Calculated properties

Crystal, Symmetry, System, Functional, Remark, Result
Mg2Ga2S5, P-3m1, temperature: 300, HSE06+D3, -, lattice thermal conductivity in its best direction at 300 K by the Boltzmann equation in HSE06 16.20 W/(m K); mean lattice thermal conductivity with one isotope of each element at 300 K by the Boltzmann equation in HSE06 11.89 W/(m K); share of the heat-carrying phonons' scattering that is by four-phonon collisions at 300 K by the Boltzmann equation in HSE06 7.3 %; free path beyond which half of the heat is carried at 300 K by the Boltzmann equation in HSE06 48.5 nm; lattice thermal conductivity along a at 300 K by the Boltzmann equation in HSE06 16.20 W/(m K); lattice thermal conductivity along b at 300 K by the Boltzmann equation in HSE06 16.20 W/(m K)
ThTe3, P21/m, temperature: 300, HSE06+D3, -, lattice thermal conductivity in its best direction at 300 K by the Boltzmann equation in HSE06 3.18 W/(m K); mean lattice thermal conductivity with one isotope of each element at 300 K by the Boltzmann equation in HSE06 2.42 W/(m K); share of the heat-carrying phonons' scattering that is by four-phonon collisions at 300 K by the Boltzmann equation in HSE06 12.4 %; free path beyond which half of the heat is carried at 300 K by the Boltzmann equation in HSE06 24.8 nm; lattice thermal conductivity along a at 300 K by the Boltzmann equation in HSE06 3.07 W/(m K); lattice thermal conductivity along b at 300 K by the Boltzmann equation in HSE06 3.18 W/(m K)
SrAl2O4, P21, -, HSE06, -, lattice thermal conductivity in its best direction at 300 K by the Boltzmann equation in HSE06 2.78 W/(m K)
spinel cobalt chromite, "Fd-3m, #227", temperature: 300, HSE06, without scattering by spins, lattice thermal conductivity in its best direction at 300 K by the Boltzmann equation in HSE06 54.83 W/(m K); mean lattice thermal conductivity with one isotope of each element at 300 K by the Boltzmann equation in HSE06 55.27 W/(m K); lattice thermal conductivity along a at 300 K by the Boltzmann equation in HSE06 54.83 W/(m K); lattice thermal conductivity along b at 300 K by the Boltzmann equation in HSE06 54.83 W/(m K); lattice thermal conductivity along c at 300 K by the Boltzmann equation in HSE06 54.83 W/(m K)
alpha-zinc pyrovanadate, -, -, HSE06, -, lattice thermal conductivity in its best direction at 300 K by the Boltzmann equation in HSE06 3.31 W/(m K)
Sr4SeS3, "C2/m, #12", -, HSE06, -, lattice thermal conductivity in its best direction at 300 K by the Boltzmann equation in HSE06 6.35 W/(m K)
ZrVF6, Fm-3m, temperature: 300, HSE06, without scattering by spins, lattice thermal conductivity in its best direction at 300 K by the Boltzmann equation in HSE06 4.91 W/(m K); mean lattice thermal conductivity with one isotope of each element at 300 K by the Boltzmann equation in HSE06 4.91 W/(m K); lattice thermal conductivity along a at 300 K by the Boltzmann equation in HSE06 4.91 W/(m K); lattice thermal conductivity along b at 300 K by the Boltzmann equation in HSE06 4.91 W/(m K); lattice thermal conductivity along c at 300 K by the Boltzmann equation in HSE06 4.91 W/(m K)
NbO(AsO4), "P4/n, #85", -, HSE06, -, lattice thermal conductivity in its best direction at 300 K by the Boltzmann equation in HSE06 9.80 W/(m K)